We ran PET-OMat-S (machine-learned potential) on tetragonal perovskite TiPbO3 (uniaxially strained by -1.6% along [001]) and found that its lowest Γ-point phonon frequency excluding acoustic modes (imaginary reported as negative) is 94.68 cm^-1.
We ran PET-OMAD-S (machine-learned potential) on ZnCdO2 (space group P3m1, trigonal) (ε_biax = -1.5% in the (0001) plane) and found that its lowest Γ-point phonon frequency excluding acoustic modes (imaginary reported as negative) is 61.24 cm^-1.
When FeSi-type OsSi (space group P2_13, cubic) is calculated with DFT (PBEsol), the lowest Γ-point phonon frequency excluding acoustic modes (imaginary reported as negative) is 119.3 cm^-1.
We ran DFT (PBEsol) on a two-dimensional crystal of IrO2 (biaxial strain ε∥ = +0.5%) and found that its lowest Γ-point phonon frequency excluding acoustic modes (imaginary reported as negative) is 394.7 cm^-1.
We ran MACE-MPA-0 (machine-learned potential) on TaHfO4 (space group P2_1/c, monoclinic) and found that its lowest Γ-point phonon frequency excluding acoustic modes (imaginary reported as negative) is 53.34 cm^-1.
We ran DFT (PBEsol) on PtRu5 (space group P-6m2, hexagonal) and found that its lowest Γ-point phonon frequency excluding acoustic modes (imaginary reported as negative) is 72.61 cm^-1.
We ran DFT-LDA on Ga2InSb3 (space group Imm2, orthorhombic) and found that its lowest Γ-point phonon frequency excluding acoustic modes (imaginary reported as negative) is 44.84 cm^-1.
When Ni2KSe2 (space group I4/mmm, tetragonal) (ε_biax = -2% in the (001) plane) is calculated with DFT (PBEsol), the lowest Γ-point phonon frequency excluding acoustic modes (imaginary reported as negative) is 71.42 cm^-1.
We ran DFT (PBE) on Na3Li3Bi2 (space group P3m1) and found that its lowest Γ-point phonon frequency excluding acoustic modes (imaginary reported as negative) is 32.50 cm^-1.
We ran DFT (PBEsol) on AlGa2In3As6 (space group C2, monoclinic) and found that its lowest Γ-point phonon frequency excluding acoustic modes (imaginary reported as negative) is 57.53 cm^-1.
When α-Co (ε_biax = +1.6% in the (0001) plane) is calculated with PET-OMat-S (machine-learned potential), the lowest Γ-point phonon frequency excluding acoustic modes (imaginary reported as negative) is 150.8 cm^-1.
We ran PET-MAD-S 1.6 (machine-learned potential) on NbScSi2 (space group Pmn2_1, orthorhombic) (ε_biax = +1.2% in the (010) plane) and found that its lowest Γ-point phonon frequency excluding acoustic modes (imaginary reported as negative) is 138.9 cm^-1.
When a sheet of TiSe2 is calculated with r²SCAN+D3(BJ) (remark: doubtful), the lowest Γ-point phonon frequency excluding acoustic modes (imaginary reported as negative) is 131.2 cm^-1.
When a two-dimensional crystal of GaTe (biaxial strain ε∥ = +0.8%) is calculated with DFT-LDA, the lowest Γ-point phonon frequency excluding acoustic modes (imaginary reported as negative) is 42.73 cm^-1.
We ran PBE+D3(BJ) on ZrS2 (space group P-3m1, trigonal) and found that its lowest Γ-point phonon frequency excluding acoustic modes (imaginary reported as negative) is 157.6 cm^-1.
We ran MACE-MPA-0 (machine-learned potential) on HfGeN2 (space group P4/mmm, tetragonal) and found that its lowest Γ-point phonon frequency excluding acoustic modes (imaginary reported as negative) is -288.3 cm^-1.
We ran SevenNet-0 (machine-learned potential) on LaHgGa (space group P-6m2) and found that its lowest Γ-point phonon frequency excluding acoustic modes (imaginary reported as negative) is 36.43 cm^-1.
When scrutinyite-type SnO2 ((010) plane strained biaxially by +2%, remaining dimensions unchanged) is calculated with DFT (PBEsol), the lowest Γ-point phonon frequency excluding acoustic modes (imaginary reported as negative) is 131.7 cm^-1.
When SiGe (space group Pmm2, orthorhombic) (ε_biax = +2.4% in the (001) plane) is calculated with DFT (PBE), the lowest Γ-point phonon frequency excluding acoustic modes (imaginary reported as negative) is 94.60 cm^-1.
We ran PBE+D3(BJ) on trigonal Te (space group P3_121, trigonal) (shear strain of +3% between the [1-100] and [0001] directions) and found that its lowest Γ-point phonon frequency excluding acoustic modes (imaginary reported as negative) is 80.33 cm^-1.
When Ga6Se5S (space group Cm, monoclinic) is calculated with PET-OMat-S+D3(BJ) (machine-learned potential), the lowest Γ-point phonon frequency excluding acoustic modes (imaginary reported as negative) is 53.12 cm^-1.
We ran MACE-MPA-0 (machine-learned potential) on Sr2BiNbO6 (space group P4/mmm) and found that its lowest Γ-point phonon frequency excluding acoustic modes (imaginary reported as negative) is -174.5 cm^-1.
We ran PET-OMAD-S+D3(BJ) (machine-learned potential) on Sn3ZrS8 (space group R-3m, rhombohedral) and found that its lowest Γ-point phonon frequency excluding acoustic modes (imaginary reported as negative) is 41.19 cm^-1.
When Ir5Ge2Si3 (space group P4/mmm, tetragonal) is calculated with DFT (PBEsol), the lowest Γ-point phonon frequency excluding acoustic modes (imaginary reported as negative) is -36.83 cm^-1.
We ran PET-OMAD-S+D3(BJ) (machine-learned potential) on wurtzite InSb (space group P6_3mc, hexagonal) (ε_biax = -1.5% in the (0001) plane) and found that its lowest Γ-point phonon frequency excluding acoustic modes (imaginary reported as negative) is 27.00 cm^-1.
We ran DFT (PBEsol) on AlIn2AsSb2 (space group P3m1, trigonal) and found that its lowest Γ-point phonon frequency excluding acoustic modes (imaginary reported as negative) is 35.38 cm^-1.
When VCo2Si (space group Fm-3m, cubic) is calculated with RPBE, the lowest Γ-point phonon frequency excluding acoustic modes (imaginary reported as negative) is 230.3 cm^-1.
We ran MACE-MPA-0 (machine-learned potential) on HgMgTe2 (space group P3m1, trigonal) and found that its lowest Γ-point phonon frequency excluding acoustic modes (imaginary reported as negative) is 33.53 cm^-1.
When Al3PAs2 (space group I-4m2, tetragonal) is calculated with DFT-LDA, the lowest Γ-point phonon frequency excluding acoustic modes (imaginary reported as negative) is 89.67 cm^-1, the average electronic part of the relative permittivity is 9.104 and the long-wavelength refractive index n∞ averaged over polarisation directions is 3.017.
We ran Stillinger-Weber (force field) on Cd4S3Te (space group Cm, monoclinic) and found that its lowest Γ-point phonon frequency excluding acoustic modes (imaginary reported as negative) is 74.38 cm^-1.
We ran PET-OMat-S (machine-learned potential) on Cs2Ge2Cl3Br3 (space group P-4m2, tetragonal) and found that its lowest Γ-point phonon frequency excluding acoustic modes (imaginary reported as negative) is -166.3 cm^-1.
When Mg3CTe (space group Pm-3m, cubic) is calculated with DFT-LDA, the lowest Γ-point phonon frequency excluding acoustic modes (imaginary reported as negative) is 117.2 cm^-1.